When Fe 5-mer on clean Si(100) reconstructed p(2×2) with buckled dimers (unreacted with the surface) is calculated with r2SCAN+rVV10 (remark: this method missed its lab check; an atom lies within the surface; rests on an intact structure that is metastable against reacting with the surface; the flat form isn't level), the E(heaped or upright) − E(flat-lying) is 0.51 eV.

We ran GGA-PBEsol on a 3-atom Au cluster on α-cristobalite SiO2(101) with 2.4 OSiMe3 and 2.4 OH per nm² (unreacted with the surface) (remark: the same calculation in r2SCAN+rVV10 missed its lab check; may include a change of the surface itself; an atom lies within the surface; the two forms lie at unlike depths, so it's no preference of shape; the flat form isn't level) and found that its E(heaped or upright) − E(flat-lying) is -0.12 eV.

We ran rev-vdW-DF2 on Ag_5 on single-layer MoSe₂ (unreacted with the surface) (remark: the same calculation in r2SCAN+rVV10 missed its lab check; the flat form isn't level) and found that its E(heaped or upright) − E(flat-lying) is -0.03 eV.

We ran rev-vdW-DF2 on a 3-atom W cluster on hydroxylated monoclinic HfO2(-111), with 2.3 terminal OH and 2.3 bridging OH per nm² (unreacted with the surface) (remark: the same calculation in r2SCAN+rVV10 missed its lab check; rests on an intact structure that is metastable against reacting with the surface) and found that its E(heaped or upright) − E(flat-lying) is 0.60 eV.

We ran RPBE on a cluster of 5 Pt atoms on the bare RuO₂(110) surface (unreacted with the surface) (remark: the same calculation in r2SCAN+rVV10 missed its lab check; the slab's magnetism may be an artefact) and found that its E(heaped or upright) − E(flat-lying) is -0.64 eV.